First-principles data

Calculations on a neutral Cu-on-S antisite in BaLaCuS2Se [Cmcm] (36-atom cell, from the pure elements) with DFT-PBEsol yield an E_form of 4.9 eV. Calculations on neutral antisite Co on the Si sublattice (CoSi) in Sc2CoSi2 [#127] (30-atom supercell, referenced to the pure elements) with r²SCAN+rVV10 yield an E_form of 2.2 eV. With SOGGA, we obtain for neutral antisite Zn on the Sr sublattice (ZnSr) in SrZn2InGa [#107] (25-atom supercell, referenced to the pure elements) (remark: doubtful: it includes the strain energy of another functional's geometry) an E_form of 3.0 eV. With r²SCAN+D4, we obtain for neutral antisite Ba on the La sublattice (BaLa) in BaLaNO [#160] (28-atom supercell, referenced to the pure elements) an E_form of 3.0 eV. Calculations on neutral antisite Pd on the Mg sublattice (PdMg) in Mg2Sc3Pd3 [#193] (32-atom supercell, referenced to the pure elements) with DFT-r2SCAN yield an E_form of -0.5 eV. Calculations on neutral antisite Y on the In sublattice (YIn) (site 3 of 3) in Y3Sc2In3N8 [#8] (32-atom supercell, referenced to the pure elements) with DFT-r2SCAN yield an E_form of -3.9 eV. With DFT-r2SCAN, we obtain for a neutral missing vanadium atom (Va_V) in VIrO5 [#15] (28-atom supercell, referenced to the pure elements) an E_form of 11.0 eV. Calculations on a neutral F interstitial in In7As5Sb2 [Cm] (42-atom cell, from the pure elements) with vdW-DF2 (remark: doubtful: it includes the strain energy of another functional's geometry) yield an E_form of -2.6 eV. Calculations on a neutral missing Fe atom (VFe) in FeCo3 [#166] (36-atom host supercell, Fe-rich regime) with PET-OMat-S (machine-learned potential) yield an E_form of 1.6 eV. With DFT-r2SCAN, we obtain for a neutral missing Mn atom (VMn) (next to 7 Co, 6 Mn and 1 Pt) in Mn6Co5Pt [#71] (24-atom supercell, referenced to the pure elements) an E_form of 3.1 eV. With DFT-PBEsol, we obtain for a neutral missing Sc atom (VSc) in ScIrCoB2 [#119] (25-atom supercell, referenced to the pure elements) an E_form of 4.6 eV. Calculations on a neutral missing S atom (VS) (next to 2 Cr and 1 Ta) in Ta2CrS6 [#12] (36-atom supercell, referenced to the pure elements) with r²SCAN+rVV10 yield an E_form of 2.7 eV. With TM, we obtain for neutral O at an interstitial site (O_i) in AgCuAl6 [#225] (32-atom supercell, referenced to the pure elements) (remark: doubtful: it includes the strain energy of another functional's geometry) an E_form of -3.5 eV. With DFT-PBEsol, we obtain for a neutral missing vanadium atom (Va_V) (site 3 of 7) in V13Mo3 [#38] (32-atom host supercell, Mo-rich regime) an E_form of 2.9 eV. With DFT-PBEsol, we obtain for a neutral Ba vacancy in Ba3Bi4O12 [Im-3] (38-atom cell, from the pure elements) an E_form of 8.0 eV. With r²SCAN-L, we obtain for a neutral missing Ca atom (VCa) in CaB2NbO6 [#148] (40-atom supercell, referenced to the pure elements) (remark: doubtful: it includes the strain energy of another functional's geometry) an E_form of 3.2 eV. Calculations on a neutral missing Cl atom (VCl) in a sheet of Ag2HfCl6 (36-atom supercell, referenced to the pure elements) with DFT-r2SCAN yield an E_form of 3.7 eV. Calculations on a neutral missing Sb atom (VSb) in Cu2MnSbS4 [#121] (32-atom supercell, referenced to the pure elements) with DFT-r2SCAN yield an E_form of 1.5 eV. Calculations on a neutral missing Pd atom (VPd) in Sc5Pd2As [#69] (32-atom supercell, referenced to the pure elements) with PET-OMat-S (machine-learned potential) yield an E_form of 2.3 eV. With SevenNet-l3i5 (machine-learned potential), we obtain for neutral antisite Ti on the Cr sublattice (TiCr) in ZrTi3CrC5 [#160] (40-atom supercell, referenced to the pure elements) an E_form of -1.7 eV. With r²SCAN+D3(BJ), we obtain for a neutral Sr-on-Zn antisite in Sr2ZnNSb [P21/m] (30-atom cell, from the pure elements) (remark: doubtful: it includes the strain energy of another functional's geometry) an E_form of 1.2 eV. Calculations on a neutral Se interstitial in Cd5SSe4 [I-4] (30-atom cell, from the pure elements) with DFT-HSE06 (remark: doubtful: it includes the strain energy of another functional's geometry) yield an E_form of 1.7 eV. Calculations on neutral antisite Pd on the Bi sublattice (PdBi) in TaPd6Bi [#123] (32-atom supercell, referenced to the pure elements) with r²SCAN+SOC (remark: doubtful: it includes the strain energy of another functional's geometry) yield an E_form of -0.4 eV. Calculations on a neutral Ba vacancy in Ba4SrSn3O12 [Im-3m] (40-atom cell, from the pure elements) with DFT-r2SCAN (remark: doubtful: it includes the strain energy of another functional's geometry) yield an E_form of 9.8 eV.